Simulation summary

Within r²SCAN, Sc$_4$NiPd in F-43m is found to have a plasma frequency ω$_p$ of 1.30 eV, a root-mean-square Fermi velocity of 0.95 ×10⁵ m/s and a ρλ of 32.7 ×10⁻¹⁶ Ω m².